Calculated properties

- LuNi2B2C (I4/mmm): PBE+SOC mean density of states in a window of roughly ±0.2 eV centred on E_F 0.486 states/eV per atom
- PdMn (P4/mmm), lattice fixed to that of NiMn: PBE mean density of states in a window of roughly ±0.2 eV centred on E_F 0.641 states/eV per atom, spin polarization near the Fermi level -56.47 %, largest local magnetic moment (spin contribution) 3.676 μB; vs experimental value: unstrained PdMn (CuAuI type, P4/mmm): ordered moment = 4.4 μB (for Mn, 298 K, neutron diffraction)
- TaNbMo2C2 (P3m1): r2SCAN mean density of states in a window of roughly ±0.2 eV centred on E_F 0.353 states/eV per atom
- SnGePb8 (R3m): r2SCAN mean density of states in a window of roughly ±0.2 eV centred on E_F 0.267 states/eV per atom
- SbBN2 (P3m1): PBEsol mean density of states in a window of roughly ±0.2 eV centred on E_F 0.228 states/eV per atom, Fermi-surface average of v_F 4.517 10⁵ m/s
- ScAu2 (P6/mmm), at 3 GPa: PBEsol mean density of states in a window of roughly ±0.2 eV centred on E_F 0.789 states/eV per atom, Fermi-surface average of v_F 4.113 10⁵ m/s, Hill shear modulus 19.86 GPa, polycrystalline Young's modulus (Hill) 56.80 GPa, elastic stiffness coefficient c11 225.6 GPa, elastic stiffness coefficient c12 209.1 GPa
- cubic LaTiO3 (Pm-3m): LDA+U mean density of states in a window of roughly ±0.2 eV centred on E_F 0.381 states/eV per atom
- Cu5In (P-6m2): revPBE mean density of states in a window of roughly ±0.2 eV centred on E_F 0.265 states/eV per atom
- alpha-Ti2O3: LDA (remark: doubtful) mean density of states in a window of roughly ±0.2 eV centred on E_F 0.399 states/eV per atom
- beta′-AgZn: LAK mean density of states in a window of roughly ±0.2 eV centred on E_F 0.234 states/eV per atom, Fermi-surface average of v_F 15.19 10⁵ m/s
- MnPd2Ni (Pmm2): PBEsol mean density of states in a window of roughly ±0.2 eV centred on E_F 1.183 states/eV per atom, Fermi-surface average of v_F 2.250 10⁵ m/s, largest local magnetic moment (spin contribution) 3.505 μB
- Fe2Co3Pt (Cmmm), ε_[001] = -1%, uniaxial: PBEsol mean density of states in a window of roughly ±0.2 eV centred on E_F 0.841 states/eV per atom, spin polarization near the Fermi level -65.40 %, largest local magnetic moment (spin contribution) 2.761 μB, energy relative to the unstrained structure 0.731 meV atom⁻¹, applied uniaxial stress (σ > 0 for tension) -1.662 GPa